LaV4Fe8 (I4/mmm)
functional: r²SCAN
net magnetization: 0.8 μB/atom

tetragonal MoPd4Pt4 (No. 139)
functional: r²SCAN
450 nm reflectance: 72 %
550 nm reflectance: 72 %
633 nm reflectance: 73 %
650 nm reflectance: 72 %

orthorhombic Ba5H(BO3)3 (No. 20)
functional: r²SCAN
average Bader volume of Ba: 25.0 Å^3
average Bader volume of H: 17.8 Å^3
average Bader volume of B: 1.8 Å^3
average Bader volume of O: 16.6 Å^3

rhombohedral Ag2GaBi (No. 166)
functional: r²SCAN
average Bader volume of Ag: 20.1 Å^3
average Bader volume of Ga: 17.4 Å^3
average Bader volume of Bi: 29.1 Å^3